crystal & space group & functional & net moment [μB per atom] \\
\hline
K$_{3}$Ba$_{2}$Bi$_{3}$ & Fmmm & r2SCAN+rVV10 & 0.00 \\
calcium titanium trioxide & R-3 & GGA-PBEsol & 0.00 \\